A Ta-on-vanadium substitution (Ta_V) (site 2 of 4) in Nb3V8Al in #156 (1 out of 24) was studied in HSE06, where its density of states within about 0.4 eV of the Fermi level equals 0.790 states/eV per atom. A Pb-on-In substitution (Pb_In) (next to 3 Pd, 2 Pt and 6 Ti) in Ti2PtPdIn2 in #187 (1 out of 12) was studied in HSE06, where its density of states within about 0.4 eV of the Fermi level equals 0.512 states/eV per atom. Within PBEsol, a Sb-on-Si substitution (Sb_Si) (site 4 of 5) in Ta3Si5C8 in #6 (1 out of 10) is found to have a density of states within about 0.4 eV of the Fermi level of 0.307 states/eV per atom. Within rev-vdW-DF2, an As-on-Te substitution (As_Te) (site 1 of 4) in ordered W0.5Mo0.5Te2 in #31 (12.5% As substitution) is found to have a density of states within about 0.4 eV of the Fermi level of 0.363 states/eV per atom. rock-salt NbC was studied in LAK, where its density of states within about 0.4 eV of the Fermi level equals 0.368 states/eV per atom. Within SOGGA, a neutral V vacancy in VMn2Al5 in I4/mmm (32-atom cell) is found to have a density of states within about 0.4 eV of the Fermi level of 0.520 states/eV per atom, a spin polarisation near the Fermi level of -18.07 %, a net spin moment of the cell of 18.79 μB and a largest spin moment on one atom of 2.448 μB. Within PBEsol, O substituting for F (2-fold site) in AgBF5 in P4/n (10% O) is found to have a density of states within about 0.4 eV of the Fermi level of 0.267 states/eV per atom. CaFeB in P4/nmm was studied in HSE06, where its density of states within about 0.4 eV of the Fermi level equals 0.358 states/eV per atom, its spin polarisation near the Fermi level equals -20.15 % and its largest spin moment on one atom equals 1.429 μB. An In-on-Ga substitution (In_Ga) in TiRhPdGa in #119 (1 out of 8) was studied in HSE06, where its density of states within about 0.4 eV of the Fermi level equals 0.222 states/eV per atom. Within PBEsol, a Na-on-Ca substitution (Na_Ca) in CaZnIn5 in #123 (1 out of 4) is found to have a density of states within about 0.4 eV of the Fermi level of 0.434 states/eV per atom. Ni substituting for Cu (next to 3 Ag and 9 Cu) in Co2AgCu3 in P3m1 (8.33% Ni) was studied in PBEsol, where its density of states within about 0.4 eV of the Fermi level equals 0.599 states/eV per atom, its spin polarisation near the Fermi level equals -37.45 %, its net spin moment of the cell equals 13.08 μB and its largest spin moment on one atom equals 1.695 μB. Ti4AuIn3 in P4/mmm was studied in r²SCAN, where its density of states within about 0.4 eV of the Fermi level equals 0.861 states/eV per atom. La9In3N2 in P-3m1 was studied in MS0, where its density of states within about 0.4 eV of the Fermi level equals 0.803 states/eV per atom. Within optPBE-vdW, a vanadium-on-Ti substitution (5-fold site) in Ti5P3 in #193 (1 out of 20) is found to have a density of states within about 0.4 eV of the Fermi level of 0.866 states/eV per atom. Within PBEsol, Sr3LaPt8 in #8 is found to have a density of states within about 0.4 eV of the Fermi level of 0.589 states/eV per atom. Within PBEsol, a neutral Ir vacancy in Mo3Ir2Cu3 in R32 (32-atom cell) is found to have a density of states within about 0.4 eV of the Fermi level of 0.725 states/eV per atom. Within rev-vdW-DF2, AuBiSbF12 in #1 is found to have a density of states within about 0.4 eV of the Fermi level of 0.177 states/eV per atom. Within r2SCAN+SOC, As substituting for Si (site 1 of 3) in NbTi5Si6 in Immm (1 in 12) is found to have a density of states within about 0.4 eV of the Fermi level of 0.547 states/eV per atom. Within rVV10, Mo2W2ReS9Te in #8 is found to have a density of states within about 0.4 eV of the Fermi level of 0.408 states/eV per atom, a spin polarisation near the Fermi level of 7.81 %, a largest spin moment on one atom of 0.374 μB and an energy of mixing from Mo4ReS9Te and W4ReS9Te in the Cm structure of 0.381 meV/atom. Rh4Pt5 in #139 was studied in HSE06, where its density of states within about 0.4 eV of the Fermi level equals 1.197 states/eV per atom. Within r²SCAN, Hf2Ru in #139 is found to have a density of states within about 0.4 eV of the Fermi level of 0.927 states/eV per atom. Sn5Se5S in C2/m was studied in r²SCAN, where its density of states within about 0.4 eV of the Fermi level equals 0.383 states/eV per atom. Within WC, a neutral Pt-site vacancy (V_Pt) (5-fold site) in Zr2Pt3NiSi4 in #115 (supercell size: 40 atoms) is found to have a density of states within about 0.4 eV of the Fermi level of 0.470 states/eV per atom. Within r2SCAN+SOC, ordered W0.75Mo0.25 in #12 is found to have a density of states within about 0.4 eV of the Fermi level of 0.443 states/eV per atom. Sn2Ge7C3 in #8 was studied in PBEsol (remark: doubtful: it relaxed to a cell whose proportions differ from the given one's by over 8%), where its density of states within about 0.4 eV of the Fermi level equals 0.090 states/eV per atom. Within r2SCAN+SOC, a neutral Ga-site vacancy (V_Ga) (site 1 of 4) in La2AgGa10 in #12 (supercell size: 26 atoms) (remark: doubtful: the k-mesh, or the interpolation on it, may be too coarse) is found to have a density of states within about 0.4 eV of the Fermi level of 0.316 states/eV per atom. A Pb-on-Ti substitution (Pb_Ti) in Ti2GaN MAX phase (1 out of 16) was studied in HISS, where its density of states within about 0.4 eV of the Fermi level equals 0.300 states/eV per atom. A Cd-on-Zr substitution (Cd_Zr) in Zr4Co7Ge6 in #229 (1 out of 8) was studied in r²SCAN (remark: doubtful: the average over energy may be far from the value at the Fermi level itself, and can even change the other way), where its density of states within about 0.4 eV of the Fermi level equals 0.427 states/eV per atom. Within OFR2, Rh4CuAl3 in #166 is found to have a density of states within about 0.4 eV of the Fermi level of 0.381 states/eV per atom. Within rev-vdW-DF2, ScCoAl5 in P4/mmm is found to have a density of states within about 0.4 eV of the Fermi level of 0.336 states/eV per atom. Within HSE06, a neutral Sb vacancy (8-fold site) in La3ZrSb5 in P63/mcm (36-atom cell) is found to have a density of states within about 0.4 eV of the Fermi level of 0.275 states/eV per atom. Within mBEEF, LaCr2Ge2C in #123 is found to have a density of states within about 0.4 eV of the Fermi level of 0.521 states/eV per atom, a spin polarisation near the Fermi level of -1.97 % and a largest spin moment on one atom of 1.773 μB.